A neutral aluminum antisite on the phosphorus site (next to 3 Ga and 1 P) in GaAlP<sub>2</sub> (R3m) (28-atom cell, from the pure elements) was studied in PBE (remark: doubtful), where its formation energy equals 1.93 eV.
Within SevenNet-l3i5 (machine-learned potential), a neutral germanium monovacancy in GeSi<sub>2</sub>C<sub>2</sub>Sn (P3m1) (24-atom cell, from the pure elements) is found to have a formation energy of -0.13 eV.
A neutral interstitial hydrogen atom in B2 RuSi (32-atom cell, Si-rich) was studied in PBE, where its formation energy equals 1.79 eV.
A neutral arsenic monovacancy in chalcopyrite ZnGeAs<sub>2</sub> (32-atom cell, from the pure elements) was studied in r2SCAN, where its formation energy equals 2.20 eV.
A neutral Ti vacancy (site 1 of 2) in SrTiO3 (P63/mmc) (30-atom cell, from the pure elements) was studied in SevenNet-0 (machine-learned potential), where its formation energy equals 13.23 eV.
A neutral interstitial lithium atom in ScInSiGeO<sub>7</sub> (P1) (33-atom cell, from the pure elements) was studied in SevenNet-0 (machine-learned potential), where its formation energy equals -1.26 eV.
A neutral interstitial hydrogen atom in Zn<sub>4</sub>SnSiO<sub>8</sub> (I-4) (28-atom cell, from the pure elements) was studied in PBEsol, where its formation energy equals 0.42 eV.
A neutral interstitial hydrogen atom in ZrHfS<sub>2</sub>Se<sub>2</sub> (P-3m1) (24-atom cell, from the pure elements) was studied in LDA (remark: doubtful: it includes the strain energy of another functional's geometry), where its formation energy equals 0.33 eV.
The neutral selenium self-interstitial in Zn<sub>2</sub>SeTe (P3m1) (36-atom cell, from the pure elements) was studied in PET-MAD-S 1.6+D3(BJ) (machine-learned potential), where its formation energy equals 1.54 eV.
Within PBEsol, a neutral sulfur monovacancy in Hg<sub>2</sub>STe (P6<sub>3</sub>mc) (32-atom cell, from the pure elements) is found to have a formation energy of 1.18 eV.
Within MACE-MPA-0+D3(BJ) (machine-learned potential), a neutral S vacancy (site 3 of 3) in Mo2S3Se (P-3m1) (36-atom cell, from the pure elements) is found to have a formation energy of 3.00 eV.
Within PET-OMat-S (machine-learned potential), a neutral carbon monovacancy in VBC (P-6m2) (36-atom cell, from the pure elements) is found to have a formation energy of -0.39 eV.
A neutral aluminum monovacancy in Hf<sub>2</sub>AuAl<sub>3</sub> (R-3m) (24-atom cell, from the pure elements) was studied in PBE (remark: doubtful: it includes the strain energy of another functional's geometry), where its formation energy equals 2.13 eV.
Within PBE, a neutral Zr vacancy in HfZrN2 (P-6m2) (36-atom cell, from the pure elements) (remark: doubtful: it includes the strain energy of another functional's geometry) is found to have a formation energy of 3.66 eV.
Within r2SCAN, a neutral H interstitial in graphite (C) (P63/mmc) (36-atom cell, from the pure elements) (remark: doubtful: it includes the strain energy of another functional's geometry) is found to have a formation energy of 1.48 eV.
A neutral silicon monovacancy (site 3 of 4) in SiGe (Pm) (32-atom cell, Ge-rich) was studied in LDA (remark: doubtful: it includes the strain energy of another functional's geometry), where its formation energy equals 2.92 eV.
Within PBEsol, Al_Ga^{0} in ordered Al0.25In0.25Ga0.5P (#121) (32-atom simulation cell, with respect to the elemental phases) is found to have a formation energy of -0.37 eV.
Within optB86b-vdW, a neutral Ge-on-Co antisite (6-fold site) in Ti4Co7Ge6 (Im-3m) (34-atom cell, from the pure elements) (remark: doubtful: it includes the strain energy of another functional's geometry) is found to have a formation energy of 4.62 eV.
A neutral silver monovacancy in Au<sub>3</sub>Ag (C2/m) (36-atom cell, Au-rich) was studied in PBEsol, where its formation energy equals 0.69 eV.
A neutral phosphorus monovacancy (next to 3 Mo and 3 W) in TaWMo<sub>2</sub>P<sub>4</sub> (Cm) (24-atom cell, from the pure elements) was studied in LDA (remark: doubtful: it includes the strain energy of another functional's geometry), where its formation energy equals 3.94 eV.
A neutral Li interstitial in BaPbTi2O6 (I4mm) (30-atom cell, from the pure elements) was studied in MACE-MPA-0 (machine-learned potential) (remark: doubtful: it relaxed to a cell whose proportions differ from the given one's by over 8%), where its formation energy equals -0.61 eV.
Within MACE-MPA-0 (machine-learned potential), a neutral magnesium antisite on the palladium site in CsCl-type MgPd (32-atom cell, Mg-rich) is found to have a formation energy of 0.04 eV.
A neutral nitrogen monovacancy in calcite-type NaNO<sub>3</sub> (30-atom cell, from the pure elements) was studied in RPBE (remark: doubtful: it includes the strain energy of another functional's geometry), where its formation energy equals 2.52 eV.
Within PBE, a neutral oxygen monovacancy in NaInOS (Pmm2) (32-atom cell, from the pure elements) is found to have a formation energy of 3.38 eV.
Within PET-OMat-S+D3(BJ) (machine-learned potential), a neutral tellurium monovacancy in Sb<sub>2</sub>Se<sub>2</sub>Te (R3m) (under +2% of biaxial strain in the (0001) plane, 35-atom cell, from the pure elements) is found to have a formation energy of 1.67 eV.
A neutral Sn vacancy in Heusler TiFe2Sn (Fm-3m) (32-atom cell, from the pure elements) was studied in rSCAN (remark: doubtful: it includes the strain energy of another functional's geometry), where its formation energy equals 1.76 eV.
Within PBE, a neutral platinum antisite on the nickel site (site 3 of 3) in PtNi<sub>3</sub>Si<sub>4</sub> (Pm) (32-atom cell, from the pure elements) (remark: doubtful: it includes the strain energy of another functional's geometry) is found to have a formation energy of 0.09 eV.
A neutral tin monovacancy in Mg<sub>2</sub>SnSiN<sub>4</sub> (I-4) (32-atom cell, from the pure elements) was studied in PW91 (remark: doubtful: it includes the strain energy of another functional's geometry), where its formation energy equals 6.66 eV.
Within MACE-MPA-0 (machine-learned potential), a neutral sulfur monovacancy in WMoS<sub>2</sub>Te<sub>2</sub> (P-6m2) (24-atom cell, from the pure elements) (remark: doubtful: it includes the strain energy of another functional's geometry) is found to have a formation energy of 2.81 eV.
A neutral interstitial lithium atom in Mo<sub>2</sub>S<sub>3</sub>Te (P3m1) (36-atom cell, from the pure elements) was studied in rev-vdW-DF2, where its formation energy equals -0.27 eV.
A neutral H interstitial in Al5BP6 (Cm) (36-atom cell, from the pure elements) was studied in PBE+D3(BJ) (remark: doubtful: it includes the strain energy of another functional's geometry), where its formation energy equals 0.10 eV.
Within PBEsol, a neutral Y vacancy in YScFe4 (F-43m) (24-atom cell, from the pure elements) is found to have a formation energy of 3.09 eV.